Within optB86b-vdW, AlIn₂P₃ (space group C222₁, No. 20) (remark: doubtful: it includes the strain energy of another functional's geometry) is found to have a ΔH_f of -0.35 eV per atom. Within HSE06, NbRuIr2 (space group P4/mmm) is found to have a ΔH_f of -0.64 eV per atom.